Ba3Pt8Ga (space group R3m) | r²SCAN | interband ε$_{2}$ at 3 eV: 15 | interband ε$_{2}$ at 5 eV: 7.3
Hf2ZrPd3 (space group P4/mmm) | r²SCAN | interband ε$_{2}$ at 3 eV: 4.8 | interband ε$_{2}$ at 5 eV: 12
Sr$_{2}$MgAu$_{4}$In$_{3}$ (space group P$\bar{4}$m2) | r²SCAN | interband ε$_{2}$ at 0.5 eV: 79 | interband ε$_{2}$ at 0.75 eV: 38 | interband ε$_{2}$ at 1 eV: 30 | interband ε$_{2}$ at 1.25 eV: 25 | interband ε$_{2}$ at 1.5 eV: 25 | interband ε$_{2}$ at 2 eV: 13
LiRh$_{3}$Cd$_{4}$ (space group I4/mmm) | r²SCAN | interband ε$_{2}$ at 0.5 eV: 30 | interband ε$_{2}$ at 0.75 eV: 29 | interband ε$_{2}$ at 1 eV: 30 | interband ε$_{2}$ at 1.25 eV: 28 | interband ε$_{2}$ at 1.5 eV: 25 | interband ε$_{2}$ at 2 eV: 14
Li$_{2}$MgHg$_{4}$Cd (space group R$\bar{3}$m) | r²SCAN | interband ε$_{2}$ at 0.5 eV: 68 | interband ε$_{2}$ at 0.75 eV: 51 | interband ε$_{2}$ at 1 eV: 57 | interband ε$_{2}$ at 1.25 eV: 34 | interband ε$_{2}$ at 1.5 eV: 17 | interband ε$_{2}$ at 2 eV: 13
La$_{4}$Rh$_{3}$Pt (space group Pmm2) | r²SCAN | interband ε$_{2}$ at 0.5 eV: 34 | interband ε$_{2}$ at 0.75 eV: 31 | interband ε$_{2}$ at 1 eV: 32 | interband ε$_{2}$ at 1.25 eV: 29 | interband ε$_{2}$ at 1.5 eV: 27 | interband ε$_{2}$ at 2 eV: 25
Nb6NiAl2 (space group P-62m) | r²SCAN | interband ε$_{2}$ at 3 eV: 20 | interband ε$_{2}$ at 5 eV: 11
YVB4 (space group Pbam) | r²SCAN | interband ε$_{2}$ at 3 eV: 12 | interband ε$_{2}$ at 5 eV: 10
Na$_{2}$RhP$_{2}$ (space group P4/mbm) | r²SCAN | interband ε$_{2}$ at 3 eV: 6.3 | interband ε$_{2}$ at 5 eV: 6.9
WMoTeSeS$_{2}$ (space group P3m1) | r²SCAN+rVV10 | interband ε$_{2}$ at 3 eV: 14 | interband ε$_{2}$ at 5 eV: 14
LaOsGe$_{3}$ (space group I4mm) | r²SCAN | interband ε$_{2}$ at 3 eV: 16 | interband ε$_{2}$ at 5 eV: 11
PtCuZn (space group P3m1) | r²SCAN | interband ε$_{2}$ at 0.5 eV: 4.6 | interband ε$_{2}$ at 0.75 eV: 6.6 | interband ε$_{2}$ at 1 eV: 23 | interband ε$_{2}$ at 1.25 eV: 21 | interband ε$_{2}$ at 1.5 eV: 21 | interband ε$_{2}$ at 2 eV: 17